Computed values

According to PBE0-D3(BJ), the gas-phase reaction B(SiH3)Cl2 → B(SiH3)Cl + Cl has a d(B-Cl) to the leaving ligand in the reactant of 1.744 Å, a total Mayer-Wiberg bond order to the leaving ligand of 1.26, an inverse compliance constant of the breaking bond of 341 N/m, a QTAIM charge of the leaving ligand in the reactant of -0.70 e and an electronic dissociation energy to unrelaxed fragments of 500 kJ/mol.
At the PBE0-D3(BJ) level, the gas-phase reaction BHCl2 → BHCl + Cl shows a d(B-Cl) to the leaving ligand in the reactant of 1.734 Å, a total Mayer-Wiberg bond order to the leaving ligand of 1.27, an inverse compliance constant of the breaking bond of 369 N/m, a QTAIM charge of the leaving ligand in the reactant of -0.70 e and an electronic dissociation energy to unrelaxed fragments of 517 kJ/mol.